Simulation summary

We ran r2SCAN on ScGa5N6 in Cm and found that its electron effective mass is 0.22 m_e. We ran mBEEF on CsSiO6I in P312 (remark: doubtful) and found that its hole mass (harmonic mean over directions) is 3.431 m_e. When RbAgGaF6 (rubidium silver gallium fluoride) in C2, No. 5 is calculated with HSE06, the volume is 18.1 Å³/atom. When In4SnSb in P4mm is calculated with PBEsol (remark: without LO-TO splitting), the highest zone-center phonon is 127 cm-1.